{"compound": "Ba2CaPbTi4O12", "space_group": "Fmm2", "method": "PBEsol+U", "remark": "doubtful: it includes the strain energy of another functional's geometry", "BaPbTi2O6–BaCaTi2O6 mixing energy (Pmm2 endmembers as reference) [meV per atom]": 0.819}